DFT results

formula, symmetry, case, theory, remark, result
ordered CdS₀.₅Te₀.₅, "R3m, rhombohedral", "(11-20)-oriented surface, film thickness 4.4 Å", PBE0@PBE, -, computed band gap 3.51 eV
PtCu₂, "C2/m, monoclinic", "(100)-oriented surface, film thickness 7.9 Å", PBEsol, doubtful, density of states within about 0.2 eV of the Fermi level 0.533 states/eV per atom